Computed values

| Compound | Space group | Method | Net moment [μB/atom] |
|---|---|---|---|
| Ta3C2As2 | R-3m | r2SCAN | 0.0 |
| Hf2Nb4Ge3C4 | P-6m2 | r2SCAN | 0.0 |
| hexagonal Ac$_5$AsP$_4$ | P6$_3$/mmc | r2SCAN+rVV10 | 0.0 |
| cubic NbTi$_7$N$_8$ | Fm$\bar{3}$m | r2SCAN | 0.0 |
| orthorhombic indium(I) bromide | Cmcm | optB86b-vdW | 0.0 |
| PtSnGe2As4 | I-42m | HSE06+D3 | 0.0 |
| orthorhombic Al$_2$Zr$_6$Sc$_3$Ge$_6$Te | Pmmn | r2SCAN+rVV10 | 0.0 |
| rhombohedral Ir$_3$PtPb$_4$O$_{14}$ | R$\bar{3}$m | r2SCAN | 0.0 |